Calculated properties

Pd2Si (P-62m) (0.2 at.% excess Pd) was studied in PBEsol + dilute-defect thermodynamics (remark: the same calculation in r2SCAN missed its lab check on diffusion in compounds; a lower path may exist; the crystal distorts easily, so it may depend on the cell), where its E_a = E_f + E_m for diffusion along [001] mediated by Si antisite-vacancy pairs at 300 °C, effective value equals 6.53 eV.
Ni (single atom) / free-standing pristine 1L InSe was studied in HSE06+rVV10 on r2SCAN+rVV10 geometries (remark: not checked against measurements), where its cross-layer diffusion barrier from the global-minimum site equals 1.37 eV.
An O atom (neighbours Ga at 1.89 Å (which has 4 O), In at 2.12 Å (5 O), In at 2.35 Å (7 O), In at 2.48 Å (6 O); 2.51 Å from the defect) at interstitial H (charge -1; as H on metal; nearest metals In at 1.8 Å, In at 1.9 Å, Ga at 2.8 Å, Ga at 3.2 Å and In at 3.5 Å) in amorphous In-Ga oxide (In:Ga = 3:1) was studied in LAK ΔSCF on r2SCAN geometries (remark: not checked against measurements; a learned potential made the glass; usually not the lowest form at this charge; without the cell's charged background, about 0.2 eV higher per unit of positive charge), where its O 1s core-level binding energy shift relative to the O average in the defect-free film equals -0.15 eV.
Within HSE06 on r2SCAN geometries, an O atom (bonded to 1 In and 2 Zn; 2.09 Å from the defect) at an O vacancy holding two H (charge 0; as two H on metals; the missing O was bonded to 1 In, 1 Ga and 2 Zn; nearest metals Ga at 1.9 Å, Zn at 2.1 Å, Zn at 3.1 Å, In at 3.3 Å and In at 3.4 Å) in amorphous InGaZnO4 (cooled at 270 K/ps) (remark: such values missed their lab check; a learned potential made the glass; includes a lasting rearrangement of the glass) is found to have a NQCC C_Q for ¹⁷O of -4.93 MHz.